Simulation summary

Formula	Method	Remark	Fragmentation energy at 0 K [eV]
gas-phase reaction In(SH)$_2$⁻ → In(SH) + SH⁻	ωB97M-V//ωB97X-D3(BJ)	not checked against measurements	1.77